Calculated properties

compound; space group; system; functional; remark; result
Ba1 Pt1 Si3; I4mm, #107; Fe_Pt defect, 1 in 5; DFT-r2SCAN; -; N(E) within ~0.4 eV of E_F 0.330 states/eV per atom
Ta3WN4; P-6m2; -; MS2; -; N(E) within ~0.4 eV of E_F 0.276 states/eV per atom
Nb1 S4 Se4 Ti1 W2; P6̄m2, #187; Sb_Se defect (site 1 of 2), 25% Sb; PBE+D3(BJ); -; N(E) within ~0.4 eV of E_F 0.549 states/eV per atom
Ir1 O8 Ru1 V2; P2/m, #10; -; DFT (LDA); -; "N(E) within ~0.4 eV of E_F 0.632 states/eV per atom; spin polarization near the Fermi level -1.28 %; E_mix (ref. Ru₃IrO₈ and V₃IrO₈, both P2/m) 17.31 meV per atom"
rhodium monoboride; P6₃/mmc, #194; P_B defect, 1 in 16; DFT-PBEsol; -; N(E) within ~0.4 eV of E_F 0.204 states/eV per atom
Hf2 O9 Sr3 Ta1; P4/mmm, #123; Cl_O defect (site 2 of 4), 1 in 18; DFT-r2SCAN; doubtful: the average over energy may be far from the value at the Fermi level itself, and can even change the other way; N(E) within ~0.4 eV of E_F 0.150 states/eV per atom
Co2 Ni2 Si5 Zr3; Pmm2, #25; Ru_Co defect (next to 6 Si and 2 Zr), 1 in 4; DFT-PBE; doubtful: the average over energy may be far from the value at the Fermi level itself, and can even change the other way; N(E) within ~0.4 eV of E_F 0.380 states/eV per atom
ordered MoSi₀.₅Ge₁.₅; Pmc2₁, #26; -; DFT-PBEsol; -; N(E) within ~0.4 eV of E_F 0.133 states/eV per atom
Mo4SSeTe6; -; neutral Mo vacancy (next to 2 Mo, 1 S and 5 Te) in a sheet, 24-atom cell; DFT-PBEsol; -; N(E) within ~0.4 eV of E_F 0.411 states/eV per atom
C8 Mo1 Si7; R3m, #160; N_C defect (site 1 of 8), 3.12% N; DFT-PBE; -; N(E) within ~0.4 eV of E_F 0.158 states/eV per atom
Li2Mg; Cmcm; (100) surface, 7.3 Å film; DFT-PBE; doubtful; N(E) within ~0.4 eV of E_F 0.583 states/eV per atom
FeSi-type manganese silicide; -; neutral Si_Mn defect, 32-atom cell; DFT-PBEsol; -; "N(E) within ~0.4 eV of E_F 0.736 states/eV per atom; spin polarization near the Fermi level -22.89 %; net spin magnetization integrated over the cell 12.51 Bohr magnetons; maximum spin magnetic moment on a single atom 0.966 Bohr magnetons"
Ba2 Nb1 O6 Ti1; Cmmm, #65; -; DFT-PBE; -; N(E) within ~0.4 eV of E_F 0.219 states/eV per atom
ordered W₀.₅Mo₀.₅Si₂; P2₁/m, #11; Bi_Si defect (next to 3 Mo, 5 Si and 2 W), 6.25% Bi; DFT-PBEsol; -; N(E) within ~0.4 eV of E_F 0.179 states/eV per atom
Ta3SnS6; P63/mcm; -; DFT-PBE; -; N(E) within ~0.4 eV of E_F 0.256 states/eV per atom
ordered Hf₀.₂₅Zr₀.₇₅N; Imm2, #44; neutral v_Zr defect (site 1 of 2), 32-atom cell; DFT-r2SCAN; -; N(E) within ~0.4 eV of E_F 0.264 states/eV per atom
Ag2 Cu1 Sn1; P2₁/m, #11; Pb_Ag defect (11-fold site), under -1.2% of biaxial strain in the (001) plane (on the ordered crystal's own axes), 6.25% Pb; DFT-PBE; -; N(E) within ~0.4 eV of E_F 0.287 states/eV per atom
ordered Sn₀.₃Si₀.₇; R3m, #160; As_Si defect (site 7 of 7), 14.3% As; DFT-PBEsol; -; N(E) within ~0.4 eV of E_F 0.151 states/eV per atom
ordered Zr₀.₅Ti₀.₅SeTe; Pm, #6; Cl_Se defect (next to 2 Ti and 1 Zr), 1 in 8; PBE+D3(BJ); -; N(E) within ~0.4 eV of E_F 0.414 states/eV per atom
vanadium trifluoride; R3̄c, #167; Hf_V defect, 25% Hf; BLYP; doubtful; "N(E) within ~0.4 eV of E_F 0.454 states/eV per atom; spin polarization near the Fermi level 100 %"
Ba1 Nb2 O6 Ta1; Amm2, #38; neutral Nbᵢ defect, 30-atom cell; DFT (LDA); -; N(E) within ~0.4 eV of E_F 0.335 states/eV per atom
VW4Ge3Si7; Cm; -; DFT-PBE; -; N(E) within ~0.4 eV of E_F 0.242 states/eV per atom
Fe1 Li1 P1; P4/nmm, #129; neutral v_P defect, 24-atom cell; DFT-PBE; -; "N(E) within ~0.4 eV of E_F 0.501 states/eV per atom; spin polarization near the Fermi level -27.75 %; net spin magnetization integrated over the cell 5.571 Bohr magnetons; maximum spin magnetic moment on a single atom 1.651 Bohr magnetons"
C1 Ge2 Sn2; Cm, #8; In_Sn defect (site 2 of 4), 25% In; DFT-PBE; -; N(E) within ~0.4 eV of E_F 0.149 states/eV per atom
Hg1 Sr1; Pm3̄m, #221; Ga_Hg defect, 1 in 16; DFT-PBE; -; N(E) within ~0.4 eV of E_F 0.693 states/eV per atom
Cd6SnSb; P4/mmm; Pb substituting for Cd (next to 8 Cd and 2 Sb), 4.17% Pb; DFT-PBE; -; N(E) within ~0.4 eV of E_F 0.359 states/eV per atom
Cd3GeS4; R3m; -; DFT-PBE; -; "N(E) within ~0.4 eV of E_F 0.088 states/eV per atom; E_mix (ref. GeS and CdS, both R3m) -9.441 meV per atom"
Ta3 W4; R3, #146; neutral W_Ta defect, 35-atom cell; optB88-vdW; -; N(E) within ~0.4 eV of E_F 0.533 states/eV per atom
ordered Al₀.₇₅In₀.₂₅; I4/mmm, #139; Ge_In defect, 1 in 9; DFT (LDA); doubtful; N(E) within ~0.4 eV of E_F 0.389 states/eV per atom
ordered Sn₀.₅Ge₀.₅Sb₂Te₄; P2/m, #10; -; DFT-r2SCAN; -; N(E) within ~0.4 eV of E_F 0.387 states/eV per atom
Ge3 Ni1 Pd2 Ta1 Ti2; Amm2, #38; -; DFT-PBE; -; "N(E) within ~0.4 eV of E_F 0.649 states/eV per atom; E_mix (ref. Ti₂TaPd₃Ge₃ and Ti₂TaNi₃Ge₃, both Amm2) 2.597 meV per atom"
Co3 Pt1 Si4; R3, #146; -; DFT-PBEsol; -; N(E) within ~0.4 eV of E_F 0.349 states/eV per atom